Computed values

Formula	Case	Method	Distance in the product between the formerly bonded Hf and C atoms [angstrom]	Mayer bond order of the broken Hf-C bond in the product	Length of the newly formed Hf–O bond in the product [angstrom]	Mayer bond order of the new Hf-O bond in the product	Length of the newly formed Si–C bond in the product [angstrom]	Mayer bond order of the new Si-C bond in the product
the gas-phase reaction Hf(MeCp)2(CH3)2 + cyclo[OSiH2OSiH2OSiH2] → Hf(OSiH2OSiH2OSiH2(cyclo[C(CH3)CHCHCHCH]))(MeCp)(CH3)2	second reactant: a molecular model of a siloxane ring of three Si; surface modeled: silica	ωB97X-D3(BJ)	4.52	0.00	1.96	0.92	1.90	0.86